Calculated properties

DD-r²SCAN run on elemental silicon (Si), substitutional As atom neighboring a substitutional Pt atom, total magnetic moment 1 μB for q = 0 and 2 μB for q = -1 (remark: the spin is unsure; such barriers missed their lab check, and real ones can be far lower) finished: electron capture barrier Eb (classical, CCD, initial charge state q = 0) = 0.01 eV, Marcus barrier for electron capture in charge state 0 = 0.01 eV, hole capture barrier from Marcus theory (initial charge state -1) = 1.52 eV